Simulation summary

ferroelectric orthorhombic HfO2, (H_i–Ti_Hf) defect complex, charge -3, spin 1, about C1 symmetry, nucleus: O with 3 Hf at 2.04 to 2.32 Å, 1 H at 2.15 Å and 1 Ti at 2.25 Å, 2.25 Å from the atom with the most spin
functional: HSE06 hybrid DFT
remark: the electron may be partly the host's own
¹⁷O isotropic hyperfine coupling constant: 1.94 MHz
anisotropic ¹⁷O hyperfine coupling constant b (A∥ = a + 2b): -0.54 MHz
quadrupolar coupling constant χ of oxygen-17: 0.51 MHz
asymmetry parameter of the electric-field-gradient (EFG) tensor: 0.74
Voronoi atomic spin population ρ: 0.029 electrons
s contribution to the site's PAW-sphere spin magnetisation: -0.001 electrons

corundum (Al2O3), (Zn_Al–Zn_Al) defect complex, charge -1, spin 1/2, about C1 symmetry, nucleus: O with 3 Al at 1.82 to 1.95 Å and 1 Zn at 2.15 Å, 2.78 Å from the atom with the most spin
functional: PBEsol on HSE06 geometries
remark: HSE06, which gave the structure, may spread the hole too far
¹⁷O isotropic hyperfine coupling constant: -7.14 MHz
anisotropic ¹⁷O hyperfine coupling constant b (A∥ = a + 2b): -12.4 MHz
Voronoi atomic spin population ρ: 0.076 electrons